DFT results

BrClI<sub>2</sub>N<sub>4</sub>Zr<sub>4</sub> (Fmm2)
functional: DFT-LDA
remark: doubtful: it includes the strain energy of another functional's geometry
mixing energy relative to Zr<sub>2</sub>N<sub>2</sub>BrI and Zr<sub>2</sub>N<sub>2</sub>ClI in the Pmm2 structure: 0.219 meV atom⁻¹